First-principles data

## an O vacancy with added N near the interface of amorphous ZrO2 on amorphous Al2O3, 0.1 Å into the amorphous Al2O3 from interface 1
HISS results
remark: one site in one model; the passivant doesn't stay bonded at the defect; includes a wider rearrangement of the stack; an unsure charge correction; its depth differs with its charge; the same calculation in HSE06 missed its lab check
E(+5/+2) − EV, with EV of amorphous ZrO₂: 1.50 eV

## oxygen vacancy near the a-ZrO₂/a-SiO₂ interface, at a depth of 4.7 Å in amorphous ZrO₂ from interface 2, 2-fold coordinated by Zr
HSE06 hybrid DFT results
remark: one site in one model; a metastable level; the glass itself may hold the carrier; this method missed its lab check
E(+1/0) − EV, with EV of amorphous ZrO₂: 4.29 eV
separation between the amorphous ZrO₂ conduction-band edge and the +1/0 trap level, EC − Et: 0.77 eV
E(+1/0) − EV, with EV of amorphous SiO₂: 4.83 eV
separation between the amorphous SiO₂ conduction-band edge and the +1/0 trap level, EC − Et: 2.64 eV